Simulation summary

[DFT (r2SCAN)] PtNiZn2 (Pmmm, no. 47): density of electronic states g(E) within roughly 0.2 eV on either side of the Fermi level = 0.245 states/eV per atom
[DFT-PBE] TiW (Cmmm), (010) surface, 6.8 Å film: density of electronic states g(E) within roughly 0.2 eV on either side of the Fermi level = 1.603 states/eV per atom
[DFT-PBE] β-ZrSi (Cmcm), (010) surface, 14.9 Å film: density of electronic states g(E) within roughly 0.2 eV on either side of the Fermi level = 0.689 states/eV per atom
[DFT-PBEsol] VPtNi (Imm2, no. 44): density of electronic states g(E) within roughly 0.2 eV on either side of the Fermi level = 0.832 states/eV per atom, average Fermi velocity = 3.480 10⁵ m/s